Simulation summary

| crystal | space group | functional | result |
|---|---|---|---|
| TiFeAs | P-62m | r2SCAN meta-GGA | plasma frequency 1.71 eV; √⟨v_F²⟩ 1.78 ×10⁵ m/s; ρλ 32.1 ×10⁻¹⁶ Ω m²; smallest principal plasma frequency 1.23 eV; maximum Drude plasma frequency 2.41 eV; best-axis ρλ 17.6 ×10⁻¹⁶ Ω m² |
| ScIrCuIn | F-43m | r2SCAN meta-GGA | plasma frequency 5.61 eV; √⟨v_F²⟩ 5.98 ×10⁵ m/s; ρλ 9.74 ×10⁻¹⁶ Ω m² |
| Cr2ZnC | P63/mmc | r2SCAN meta-GGA | plasma frequency 3.02 eV; √⟨v_F²⟩ 2.79 ×10⁵ m/s; ρλ 15.5 ×10⁻¹⁶ Ω m²; smallest principal plasma frequency 1.23 eV; maximum Drude plasma frequency 3.60 eV; best-axis ρλ 11.0 ×10⁻¹⁶ Ω m² |
| CaPtIn | P-62m | r2SCAN meta-GGA | plasma frequency 3.90 eV; √⟨v_F²⟩ 5.42 ×10⁵ m/s; ρλ 19.2 ×10⁻¹⁶ Ω m²; smallest principal plasma frequency 3.79 eV; maximum Drude plasma frequency 4.12 eV; best-axis ρλ 18.2 ×10⁻¹⁶ Ω m² |
| ScMgIr4Ga2 | P4/mmm | r2SCAN meta-GGA | plasma frequency 5.04 eV; √⟨v_F²⟩ 9.22 ×10⁵ m/s; ρλ 18.2 ×10⁻¹⁶ Ω m²; smallest principal plasma frequency 5.01 eV; maximum Drude plasma frequency 5.11 eV; best-axis ρλ 17.1 ×10⁻¹⁶ Ω m² |
| SrCo4B4 | P42/n | r2SCAN meta-GGA | plasma frequency 2.27 eV; √⟨v_F²⟩ 2.59 ×10⁵ m/s; ρλ 27.7 ×10⁻¹⁶ Ω m²; smallest principal plasma frequency 2.05 eV; maximum Drude plasma frequency 2.65 eV; best-axis ρλ 22.4 ×10⁻¹⁶ Ω m² |
| AgGa4Bi | C2/m | r2SCAN meta-GGA | plasma frequency 4.75 eV; √⟨v_F²⟩ 7.97 ×10⁵ m/s; ρλ 18.7 ×10⁻¹⁶ Ω m²; smallest principal plasma frequency 3.96 eV; maximum Drude plasma frequency 5.76 eV; best-axis ρλ 13.1 ×10⁻¹⁶ Ω m² |
| EuPt4In | F-43m | r2SCAN meta-GGA | plasma frequency 3.49 eV; √⟨v_F²⟩ 4.04 ×10⁵ m/s; ρλ 17.7 ×10⁻¹⁶ Ω m²; current spin polarisation P -3 % |
| CrNi2Pt | I-4m2 | r2SCAN meta-GGA | plasma frequency 3.89 eV; √⟨v_F²⟩ 2.73 ×10⁵ m/s; ρλ 9.47 ×10⁻¹⁶ Ω m²; smallest principal plasma frequency 3.30 eV; maximum Drude plasma frequency 4.15 eV; best-axis ρλ 8.83 ×10⁻¹⁶ Ω m² |
| K2N3 | Fdd2 | r2SCAN+rVV10 | plasma frequency 2.31 eV; √⟨v_F²⟩ 5.99 ×10⁵ m/s; ρλ 54.8 ×10⁻¹⁶ Ω m²; smallest principal plasma frequency 0.41 eV; maximum Drude plasma frequency 2.85 eV; best-axis ρλ 36.0 ×10⁻¹⁶ Ω m² |
| NbRu6Ga5 | Cmmm | r2SCAN meta-GGA | plasma frequency 4.31 eV; √⟨v_F²⟩ 3.78 ×10⁵ m/s; ρλ 12.0 ×10⁻¹⁶ Ω m²; smallest principal plasma frequency 3.80 eV; maximum Drude plasma frequency 4.71 eV; best-axis ρλ 10.7 ×10⁻¹⁶ Ω m² |
| Sr3Al2SnSi | Imm2 | r2SCAN meta-GGA | plasma frequency 2.30 eV; √⟨v_F²⟩ 4.60 ×10⁵ m/s; ρλ 44.9 ×10⁻¹⁶ Ω m²; smallest principal plasma frequency 0.82 eV; maximum Drude plasma frequency 2.92 eV; best-axis ρλ 26.3 ×10⁻¹⁶ Ω m² |
| Au5In2Ge | P1 | r2SCAN meta-GGA | plasma frequency 5.21 eV; √⟨v_F²⟩ 8.27 ×10⁵ m/s; ρλ 16.1 ×10⁻¹⁶ Ω m²; smallest principal plasma frequency 4.93 eV; maximum Drude plasma frequency 5.57 eV; best-axis ρλ 14.6 ×10⁻¹⁶ Ω m² |
| Ba5Zn5Ga2 | C2/m | r2SCAN meta-GGA | plasma frequency 1.98 eV; √⟨v_F²⟩ 2.81 ×10⁵ m/s; ρλ 37.9 ×10⁻¹⁶ Ω m²; smallest principal plasma frequency 1.57 eV; maximum Drude plasma frequency 2.29 eV; best-axis ρλ 27.8 ×10⁻¹⁶ Ω m² |
| ZrRhIrCu | Pmmm | r2SCAN meta-GGA | plasma frequency 4.32 eV; √⟨v_F²⟩ 3.49 ×10⁵ m/s; ρλ 10.6 ×10⁻¹⁶ Ω m²; smallest principal plasma frequency 3.34 eV; maximum Drude plasma frequency 4.97 eV; best-axis ρλ 8.31 ×10⁻¹⁶ Ω m² |
| Ti3Ir2Au3 | P-62m | r2SCAN meta-GGA | plasma frequency 2.80 eV; √⟨v_F²⟩ 2.71 ×10⁵ m/s; ρλ 18.8 ×10⁻¹⁶ Ω m²; smallest principal plasma frequency 2.32 eV; maximum Drude plasma frequency 3.02 eV; best-axis ρλ 16.2 ×10⁻¹⁶ Ω m² |